DFT results

Formula, Method, Lattice constant a [Å], Lattice constant c [Å], Density [g/cm³], Mean distance to the nearest neighbour [Å], Shortest distance from Cu to its first shell of neighbours [Å], Longest distance from Cu to its first shell of neighbours [Å], observed
chalcopyrite CuInSe2, DFT (r2SCAN), 5.804, 11.67, 5.681, 2.472, 2.423, 2.423, "a = 5.773, c = 11.55 Å, density 5.77 g/cm³ (chalcopyrite)"